DFT results

| formula | symmetry | case | functional | remark | result |
|---|---|---|---|---|---|
| a-Si3N4 with an areal density of 4.3 per nm² for NH2 and 4.3 per nm² for NH | - | reaction N-H* + Ru(EtCp)(dmpd) → N-Ru(dmpd)* + EtCpH (Ru(EtCp)(dmpd) = (2,4-dimethylpentadienyl)(ethylcyclopentadienyl)ruthenium) at a full inhibitor layer of butanal (bound by butanal → C4H8O*; 0.9 per nm²), 1.16 nm² supercell, gas pressure 10 Pa | transition-state theory on rev-vdW-DF2//r2SCAN+rVV10 | not checked against measurements; crowded by its periodic images; its edge-sharing tetrahedra may be unusually reactive; one patch of a glass that a learned potential made; the product can fall back, so it assumes a further step that takes 1 s; the slab has a lower form; with estimated vibrations | log10 of the site-normalized net reaction rate in s⁻¹ at 150 °C, with competing channels neglected -21.3; log10 of the site-normalized net reaction rate in s⁻¹ at 250 °C, with competing channels neglected -17.7; log10 of the site-normalized net reaction rate in s⁻¹ at 350 °C, with competing channels neglected -14.9 |
| CaSi | Cmcm | off-center O on Si's site | r2SCAN + defect scattering theory | not checked against measurements; a host atom left its site as it relaxed | direction-averaged residual resistivity per atomic percent in the dilute limit 68.1 μΩ cm per at.%; specific residual resistivity along the a axis (dilute limit) 59.8 μΩ cm per at.%; b-axis residual resistivity per atomic percent in the dilute limit 99.4 μΩ cm per at.%; Δρ0,c per at.% in the dilute limit 44.9 μΩ cm per at.% |
| the gas-phase reaction LaCl → La + Cl | - | - | PBE0-D3(BJ) | a ground state's spin is unsure | d_reactant(La-Cl), leaving ligand 2.512 Å; overall Wiberg-Mayer bond order between the leaving ligand and the rest of the complex 1.21; relaxed force constant of the breaking bond 178 N/m; q_Bader(LG), reactant (LG = leaving group) -0.70 e; electronic bond dissociation energy without fragment relaxation 513 kJ/mol |
| non-crystalline In-Zn oxide of metal composition In:Zn = 1:1 | - | O atom (neighbours Zn at 1.87 Å (which has 4 O), In at 2.08 Å (6 O), In at 2.20 Å (6 O); 2.63 Å from the defect) at an O vacancy (charge +1; the missing O was bonded to 1 In and 3 Zn; nearest metals In at 1.8 Å, Zn at 1.9 Å, Zn at 2.2 Å, Zn at 2.6 Å and Zn at 3.3 Å) | r2SCAN | not checked against measurements; a learned potential made the glass; it may ionize in a larger cell; this form is never the stable one in HSE06 | A_iso(¹⁷O) -47.6 MHz; smallest-magnitude principal value of the ¹⁷O hyperfine tensor -37.0 MHz; intermediate-magnitude principal component of the oxygen-17 hyperfine interaction -37.1 MHz; ¹⁷O hyperfine principal value (largest in magnitude) -68.6 MHz |
| 3R-MoS2 | R3m | Ru interstitial | r2SCAN+rVV10 | the spin is unsure; a lower state may be missing | number of unpaired electrons (q = +2) 0.0; number of unpaired electrons (q = +1) 1; number of unpaired electrons (q = 0) 2; number of unpaired electrons (q = -1) 1; number of unpaired electrons (q = -2) 0.0; m_loc(Ru), q = +1, PAW-sphere projection 0.45 μB |
| vacancy-compensated Gd-doped Pca2₁ Hf0.5Zr0.5O2, Gd on 12.5% of cation sites and vacancies on 3.12% of O sites | - | zero stress, one Hf14Zr14Gd4O62 special quasirandom structure (SQS) | HSE06 | not checked against measurements | ⟨ε∞⟩ 4.43 |
| the gas-phase dissociative ionization e⁻ + PMe2(SMe) → PMe2⁺ + SMe + 2 e⁻ | - | - | B2GP-PLYP-D3(BJ)//ωB97X-D3(BJ) | not checked against measurements | thermochemical reaction threshold ΔE(0 K) 10.71 eV |
| CH3CHCH2 adsorbed on Al-terminated γ-TiAl(110) | - | - | detailed balance with unit sticking on r2SCAN+rVV10//rev-vdW-DF2 | the same calculation in rev-vdW-DF2 missed its lab check on binding energies; the slab's lower magnetic state isn't used | log10 of the desorption rate constant in s⁻¹ at 200 °C 11.6; log10 of the desorption rate constant in s⁻¹ at 300 °C 12.2; log10 of the desorption rate constant in s⁻¹ at 400 °C 12.6 |
| Si(NHSiH3)2(OH)-NHSiH3 (silicon nitride cluster model) + H2O at the first intermediate of H2SO4-assisted Si-N cleavage in aqueous solution | - | 3 further explicit waters, etchant at 1 mol/L, its parts already together, associative path; at this point: adduct | ωB97M-V/SMD//B3LYP-D4 | - | Si-N WBO (bond to leaving group) 0.45; IAO-derived charge of the silicon center 1.75 e; IAO charge q(N) of the leaving atom -0.94 e |
| Al2O3 on In-terminated InP(001) | - | Al atom (bonded to 5 O at 1.73 to 1.92 Å; 3.5 Å into the amorphous Al2O3 from the interface) in a stack | r2SCAN ΔSCF on HSE06 geometries | atoms' shifts narrowly missed their lab check; one small model of the interface; the frozen core made Al's shifts 12% off in test molecules | Al 2p core-level shift with respect to the mean binding energy in the a-Al2O3 interior -0.47 eV |
| α-cristobalite SiO2(101) with 4.9 single silanols per nm² | - | surface O atom (bonded to H and Si, and to Ti of the adsorbate; donating an H bond to O; level with the adsorbate-free surface's top heavy atom) beside intact adsorbed TiBr4, coverage 0.61 per nm² | HSE06 ΔSCF on r2SCAN+rVV10 geometries | its lab check passed, but had no case like this | O 1s XPS peak position on a binding-energy scale zeroed at the adsorbate-free surface's vacuum level and calibrated with one measured line 538.94 eV; O 1s relative binding energy (substrate line set to zero) 0.99 eV |
| gaseous ReF2⁺ | - | quintet, cation of: rhenium difluoride | PBE0-D3(BJ)//ωB97X-D3(BJ) | - | E(triplet) − E(quintet) 0.72 eV |
| isolated neutral La–Ta atom pair | - | lowest electronic state found, head-on collision, vs. center-of-mass energy | scalar-relativistic LDA | not checked against measurements | distance of closest approach r0 at E = 300 eV 0.997 Å; distance of closest approach r0 at E = 1000 eV 0.752 Å; distance of closest approach r0 at E = 3000 eV 0.556 Å |
| nitrogen substituting for oxygen in amorphous InGaZnO4 with a low density of 4.75 g/cm³ | - | O site originally coordinated by two Ga (1.86, 1.89 Å) and one In (2.23 Å), Fermi level at the CBM, referenced to ½N2 and ½O2 | HSE06 (relaxed in HSE06) | a learned potential made the glass; not checked against measurements, and a related check on crystals missed; one site in one model; includes a lasting rearrangement of the glass | ΔEf (charge +1) 5.38 eV |
| reaction Ru(CH2CHCH2)2(cod)(g) + 28 O3(g) → Ru(s) + 14 CO2(g) + 11 H2(g) + 28 O2(g) | - | cod: 1,5-cyclooctadiene | r2SCAN+rVV10//rev-vdW-DF2 | this method missed its lab check, putting depositions too far uphill | ΔEel for the reaction -103.78 eV; Gibbs free energy change at 200 °C for gaseous reactants and products each at 1 bar -121.10 eV; Gibbs free energy change at 300 °C for gaseous reactants and products each at 1 bar -124.40 eV; Gibbs free energy change at 400 °C for gaseous reactants and products each at 1 bar -127.66 eV |
| Ge:Al (Fd-3m, [Al] = 6.8×10²⁰ cm⁻³, 1.56% of Ge sites) | - | neutral dopants on a regular lattice, r2SCAN cell of the dopant-free crystal, SOC off, L valley used for the CBM | LAK on r2SCAN geometries | not checked against measurements | Fermi level position below the valence band maximum 0.312 eV; E_CBM − EF 1.050 eV |